Simulation summary

formula; system; functional; remark; ΔE_seg(Lu) relative to the middle of the film, < 0 if favorable [eV per Lu]
freestanding (1̄11)-oriented monoclinic HfO₂ (P21/c) thin film with a thickness of 6 cation layers; bare, defects per 44 Å²: 2 Lu on Hf and 1 V_O, dopant position: cation layer 2 (surface = 1); LDA on r²SCAN+rVV10 geometries; "the same calculation in r2SCAN+rVV10 missed its lab check; includes a move of the O vacancy to the surface"; -0.606
a free-standing (101) film of 6 cation layers cut from tetragonal (P42/nmc) Hf0.5Zr0.5O2; indexed on a 3.6 × 3.6 × 5.2 Å cell, Hf and Zr in alternate planes, bare, doped with 2 Lu for Hf and 1 O vacancy per 45 Å² cell, dopants in the outermost cation layer; LDA on r²SCAN+rVV10 geometries; "the same calculation in r2SCAN+rVV10 missed its lab check; the doped film is only metastable; the doped film is only metastable with the dopants in the middle; includes a rearrangement of a face with the dopants in the middle"; -0.391